Computed values

Zn2Hf2BiSb (Imma)
functional: DFT-PBEsol
volume: 21.1 Å³/atom

half-Heusler YNiSb, (001) biaxial strain, ε = -1.2%
functional: DFT-PBEsol
remark: without LO-TO splitting
top optical phonon: 212 cm-1

K3Y2LuTe6 (C2/m)
functional: hybrid DFT (HSE06)
bulk modulus: 30 GPa

RbKAuBi (P21/m)
functional: BEEF-vdW
energy of formation: -0.46 eV/atom

TiPd2In (Fm-3m)
functional: DFT (r2SCAN)
density of states within about 0.2 eV of the Fermi level: 0.805 states/eV per atom
mean Fermi velocity: 3.212 10⁵ m/s
shear modulus (Hill average): 32.76 GPa
Young's modulus (Hill average): 91.95 GPa
elastic constant C11: 172.2 GPa
elastic constant C12: 152.0 GPa

gallium niobate (P2/c)
functional: DFT (r2SCAN)
mean distance from the Ga site to its 6 nearest neighbours: 1.989 Å

yttrium fluorosulfide (Pnma), (001) biaxial strain, ε = -1%
functional: TASK
theoretical smallest direct gap: 4.720 eV

ZrTaHf2 (Fm-3m)
functional: SCAN
energy of formation: 0.17 eV/atom